Computed values

Q: What does r2SCAN ΔSCF on r2SCAN+rVV10 geometries give for a surface Ni atom (bonded to 6 Si, and to Ru of the adsorbate; 1.5 Å below the adsorbate-free surface's top heavy atom) beside reacted RuO4 (split into O3Ru (on Ni and Si) and O (on Si)) on clean NiSi(010) (Pnma setting, b the shortest axis) (coverage 0.89 per nm²) (remark: its lab check passed, but had no case like this; the thin slab distorts; the surface is metastable, as it has a lower form; other products may be lower)?
A: The binding energy offset of the nickel 2p3/2 photoemission peak from the substrate's own peak is -0.26 eV, the initial-state contribution to the Ni 2p3/2 core-level shift relative to the substrate peak is -0.23 eV and the final-state contribution to the Ni 2p3/2 core-level shift relative to the substrate peak is -0.03 eV.